Calculated properties

Q: What does PET-MAD-S 1.6 (machine-learned potential) give for the (100) Ba3Pd7In2 surface (C2/m) (9.4-Å-thick slab)?
A: The surface energy per unit area is 0.89 J/m2.

Task: estimate the HSE12s result for the (11-20) surface of LaPdSi (P63/mmc) (6.3 Å film) (remark: doubtful: it includes the strain energy of another functional's geometry).
Answer: surface energy per unit area 1.33 J/m2